DFT results

Task: estimate the r²SCAN+rVV10 result for the band of the symmetric Si-C stretch of CH3 bonded to Si (mixed with the symmetric Si-O stretch of O bonded to two Si; one mode per cell) at the reacting site before the step O-SiMe3* + GaMe3 → O-GaMe2* + SiMe4 (earlier: SiMe3(NMe2) binds at O-H and loses NMe2 as HNMe2) on α-cristobalite SiO2(101) with 4.9 single silanols per nm² (1.6 nm² cell) (remark: such values missed their lab check in r2SCAN+rVV10; less sure, as it couples to atoms that were held).
Answer: harmonic frequency ω 600 1/cm and harmonic freq. (deuterated, H → D) 545 1/cm